First-principles data

Compound; Space group; Functional; Electronic density of states near the Fermi level (within about 0.4 eV) [states/eV per atom]
WAlO4; Cm; SCAN; 0.179